Simulation summary

At the DFT (r2SCAN) level, cubic V₆IrGa(110) surface (No. 200) shows a work function of 4.1 eV.